Simulation summary

Within transition-state theory on HSE06-D3(BJ)//r2SCAN+rVV10, the etch step (*C)2SiF2 + HF(g) → (*C)SiF3 + *CH (HF breaking the Si-C back bond; once the site has reacted with 1 HF) on 4H-SiC(0001) with a monolayer of H (one on each outermost Si atom) (0.98 nm² cell) (remark: r2SCAN+rVV10 missed its lab check on barriers; on the hexagonally stacked one of this polytype's two terraces) is found to have a log10 of the rate of crossing the barrier in s⁻¹ (from the gas at 1 Torr, per free site, 25 °C) of -30.5, a log10 of the rate of crossing the barrier in s⁻¹ (from the gas at 1 Torr, per free site, 250 °C) of -16.4, a log10 of the rate of crossing the barrier in s⁻¹ (from the gas at 1 Torr, per free site, 600 °C) of -8.8, a log10 of the rate constant of crossing the barrier in s⁻¹ (from the adsorbed state, 25 °C) of -24.4 and a log10 of the rate constant of crossing the barrier in s⁻¹ (from the adsorbed state, 250 °C) of -9.2. Within transition-state theory on rev-vdW-DF2//r2SCAN+rVV10, the etch step CH3Cl(g) → CH3 (on 1 Ni) + Cl (on 1 Ni) (CH3Cl breaking its C-Cl bond) on clean NiO(100) slab (1.38 nm² cell) (remark: not checked against measurements; a structure isn't fully relaxed; its electronic state is in doubt; no Hubbard U) is found to have a log10 of the rate of crossing the barrier in s⁻¹ (from the gas at 1 Torr, per free site, 25 °C) of -11.4, a log10 of the rate of crossing the barrier in s⁻¹ (from the gas at 1 Torr, per free site, 250 °C) of -4.9, a log10 of the rate of crossing the barrier in s⁻¹ (from the gas at 1 Torr, per free site, 600 °C) of -1.0, a log10 of the rate constant of crossing the barrier in s⁻¹ (from the adsorbed state, 25 °C) of -8.6, a log10 of the rate constant of crossing the barrier in s⁻¹ (from the adsorbed state, 250 °C) of 1.1 and a log10 of the rate constant of crossing the barrier in s⁻¹ (from the adsorbed state, 600 °C) of 6.4. Within transition-state theory on r2SCAN+rVV10, the reaction GeH3SiH3(g) + H* → SiH3* + GeH4(g) (exchange with a surface group; the two bonds swap partners) at a surface Ge atom next to Ge on H-covered Si(001)-2×1 (2.36 nm² cell) (remark: not checked against measurements) is found to have a log10 of the rate of crossing the barrier in s⁻¹ (from the gas at 1 Torr, per free site, 400 °C) of -11.4, a log10 of the rate of crossing the barrier in s⁻¹ (from the gas at 1 Torr, per free site, 600 °C) of -8.1, a log10 of the rate of crossing the barrier in s⁻¹ (from the gas at 1 Torr, per free site, 800 °C) of -5.9, a log10 of the rate of crossing the barrier in s⁻¹ (from the gas at 1 Torr, per free site, 1000 °C) of -4.5, a log10 of the rate constant of crossing the barrier in s⁻¹ (from the adsorbed state, 400 °C) of -2.6 and a log10 of the rate constant of crossing the barrier in s⁻¹ (from the adsorbed state, 600 °C) of 1.1. Within transition-state theory on rev-vdW-DF2//r2SCAN+rVV10, the reaction AsH3(g) → AsH2* + H* (dissociative adsorption) at the two atoms of one dimer (bare Si and bare Si) on clean Si(001)-2×1, with one Ga atom just under the site (2.36 nm² cell) (remark: r2SCAN+rVV10 missed its lab check on barriers) is found to have a log10 of the rate of crossing the barrier in s⁻¹ (from the gas at 1 Torr, per free site, 400 °C) of 3.9, a log10 of the rate of crossing the barrier in s⁻¹ (from the gas at 1 Torr, per free site, 600 °C) of 3.6, a log10 of the rate of crossing the barrier in s⁻¹ (from the gas at 1 Torr, per free site, 800 °C) of 3.5 and a log10 of the rate of crossing the barrier in s⁻¹ (from the gas at 1 Torr, per free site, 1000 °C) of 3.4. The reaction SiH4(g) + H* → SiH3* + H2(g) (exchange with a surface group; the molecule's Si atom gives one of its own H atoms to the leaving group, and takes the surface's) at a surface Si atom on H-covered Si(110) (1.25 nm² cell) was studied in transition-state theory on ωB97M-V//r2SCAN+rVV10 (remark: not checked against measurements), where its log10 of the rate of crossing the barrier in s⁻¹ (from the gas at 1 Torr, per free site, 400 °C) equals -11.7, its log10 of the rate of crossing the barrier in s⁻¹ (from the gas at 1 Torr, per free site, 600 °C) equals -7.6, its log10 of the rate of crossing the barrier in s⁻¹ (from the gas at 1 Torr, per free site, 800 °C) equals -5.0 and its log10 of the rate of crossing the barrier in s⁻¹ (from the gas at 1 Torr, per free site, 1000 °C) equals -3.2. The reaction O-H* + SiMe3Cl → O-SiMe3* + HCl (first ligand exchange) on α-cristobalite SiO2(101) with single silanols (one OH per surface Si) at 4.9 per nm² (1.63 nm² cell) was studied in transition-state theory on ωB97M-V//r2SCAN+rVV10 with a CCSD(T) cluster correction (remark: r2SCAN+rVV10 missed its lab check on barriers), where its log10 of the rate of crossing the barrier in s⁻¹ (from the gas at 1 Torr, per free site, 100 °C) equals -8.2, its log10 of the rate of crossing the barrier in s⁻¹ (from the gas at 1 Torr, per free site, 200 °C) equals -6.5, its log10 of the rate of crossing the barrier in s⁻¹ (from the gas at 1 Torr, per free site, 300 °C) equals -5.3, its log10 of the rate of crossing the barrier in s⁻¹ (from the gas at 1 Torr, per free site, 400 °C) equals -4.4, its log10 of the rate constant of crossing the barrier in s⁻¹ (from the adsorbed state, 100 °C) equals -3.6 and its log10 of the rate constant of crossing the barrier in s⁻¹ (from the adsorbed state, 200 °C) equals -0.4. Within transition-state theory on r2SCAN+rVV10, the reaction PH3(g) → PH2* + H* (dissociative adsorption; PH2 goes to the Si atom and H to the As atom) at the two atoms of one dimer (bare Si and bare As) on adsorbate-free Si(001)-(2×1) (2.36 nm² cell) (remark: this method missed its lab check on barriers; a higher saddle may lie on the way) is found to have a log10 of the rate of crossing the barrier in s⁻¹ (from the gas at 1 Torr, per free site, 400 °C) of 2.0, a log10 of the rate of crossing the barrier in s⁻¹ (from the gas at 1 Torr, per free site, 600 °C) of 2.1, a log10 of the rate of crossing the barrier in s⁻¹ (from the gas at 1 Torr, per free site, 800 °C) of 2.3 and a log10 of the rate of crossing the barrier in s⁻¹ (from the gas at 1 Torr, per free site, 1000 °C) of 2.4. The etch step (*N)SiF3 + PF5(g) → *N(PF4) + SiF4(g) (PF5 breaking the last Si-N back bond; once the site has reacted with 2 HF; the site also has a dative bond) on β-Si3N4(0001) with 6.0 NH2 and 6.0 NH per nm² (1.50 nm² cell) was studied in transition-state theory on ωB97M-V//r2SCAN+rVV10 (remark: r2SCAN+rVV10 missed its lab check on barriers; a higher saddle may lie on the way; other bonds change too; the reference surface relaxed to a lower form), where its log10 of the rate of crossing the barrier in s⁻¹ (from the gas at 1 Torr, per free site, 25 °C) equals -24.0, its log10 of the rate of crossing the barrier in s⁻¹ (from the gas at 1 Torr, per free site, 250 °C) equals -13.9, its log10 of the rate of crossing the barrier in s⁻¹ (from the gas at 1 Torr, per free site, 600 °C) equals -8.4, its log10 of the rate constant of crossing the barrier in s⁻¹ (from the adsorbed state, 25 °C) equals -17.2, its log10 of the rate constant of crossing the barrier in s⁻¹ (from the adsorbed state, 250 °C) equals -5.3 and its log10 of the rate constant of crossing the barrier in s⁻¹ (from the adsorbed state, 600 °C) equals 1.1.